{"compound": "4H-SiC", "space_group": "P63mc, no. 186", "system": "defect pair of an arsenic-on-silicon substitution and a vanadium-on-silicon substitution, 4H polytype, charge +1, spin 1/2, on the hexagonal site of Si and the quasi-cubic site of Si, about Cs symmetry, nucleus: V with 4 C at 1.94 to 2.02 Å, part of the defect and with the most spin", "method": "DD-PBE0 on HSE06 geometries", "net unpaired spin inside the atomic Voronoi polyhedron [electrons]": 0.973}
{"compound": "monoclinic HfO2", "system": "defect pair of a carbon-on-oxygen substitution and a scandium-on-hafnium substitution, charge +1, spin 1, on the O site with 3 Hf at a mean 2.08 Å, about C1 symmetry, nucleus: Sc with 6 O at 2.06 to 2.19 Å and 1 C at 2.31 Å, part of the defect, 2.31 Å from the atom with the most spin", "method": "HSE", "remark": "the ground state is unsure", "net unpaired spin inside the atomic Voronoi polyhedron [electrons]": 0.099, "s-projected spin magnetization within the atom's PAW sphere [electrons]": 0.002, "site-projected net spin of p character (PAW sphere) [electrons]": 0.013, "d-projected spin magnetization within the atom's PAW sphere [electrons]": 0.079}
{"compound": "diamond cubic Si", "space_group": "Fd-3m, no. 227", "system": "defect pair of substitutional sulfur and substitutional tellurium, charge +1, spin 1/2, about Cs symmetry, nucleus: Si with 4 Si at 2.35 to 2.36 Å, 3.87 Å from the atom with the most spin", "method": "PBEsol on HSE06 geometries", "remark": "probably depends on the cell's size; sensitive to the k-mesh", "net unpaired spin inside the atomic Voronoi polyhedron [electrons]": 0.008}
{"compound": "diamond-cubic Ge", "space_group": "Fd-3m", "system": "Co on Ge's site, at the measured lattice, charge -2, spin 3/2, about Td symmetry, nucleus: Ge with 4 Ge at 2.44 to 2.46 Å, 10.11 Å from the atom with the most spin, mean of 12 alike", "method": "DD-PBE0 on HSE06 geometries", "net unpaired spin inside the atomic Voronoi polyhedron [electrons]": 0.007}
{"compound": "monoclinic ZrO2", "space_group": "P21/c, no. 14", "system": "ruthenium-on-zirconium substitution, charge -3, spin 1/2, about C1 symmetry, nucleus: Zr with 7 O at 2.01 to 2.30 Å and 1 Ru at 2.79 Å, 2.79 Å from the atom with the most spin", "method": "HSE", "remark": "this charge is never the stable one", "net unpaired spin inside the atomic Voronoi polyhedron [electrons]": -0.022, "s-projected spin magnetization within the atom's PAW sphere [electrons]": -0.002, "d-projected spin magnetization within the atom's PAW sphere [electrons]": -0.015}
{"compound": "A-type La2O3", "system": "defect pair of a hafnium-on-lanthanum substitution and a strontium-on-lanthanum substitution, charge +1, spin 1/2, about C1 symmetry, nucleus: La with 7 O at 2.34 to 2.77 Å, 2.67 Å from the atom with the most spin", "method": "PBEsol on HSE06 geometries", "remark": "a lower, rearranged state exists", "net unpaired spin inside the atomic Voronoi polyhedron [electrons]": -0.003}